First-principles data

compound & case & theory & remark & surface energy (mean of both faces, relative to the equally strained crystal) [J m⁻²] & total energy minus that of the strain-free bulk P21/c structure [meV per cation] & magnitude of the vacuum-level offset between the two faces [eV] \\
\hline
freestanding Hf$_{0.5}$Zr$_{0.5}$O$_2$ membrane with (010) faces and 6 cation layers, derived from the polar oIII polymorph (Pca2_1) & polar axis: c, cation order: alternating Hf/Zr planes, biaxial strain: +3%, adsorbates: none & LDA on r2SCAN+rVV10 geometries & not checked against measurements; it may have no barrier to the lower form; only metastable & 1.84 & 695.5 & 0.00 \\